Calculated properties

## orthorhombic Ti2TcO6 (Pbcn)
DFT (r2SCAN) results
magnetic moment: 0.3 μB/atom

## monoclinic Ga2AlSbTe6 (C2/m)
r2SCAN+rVV10 results
magnetic moment: 0.0 μB/atom

## hexagonal ScFe3Co2 (P6/mmm)
DFT (r2SCAN) results
magnetic moment: 1.8 μB/atom

## trigonal NiCoMnMo4B7N7Se2S6Cl6 (P3)
r2SCAN+rVV10 results
magnetic moment: 0.0 μB/atom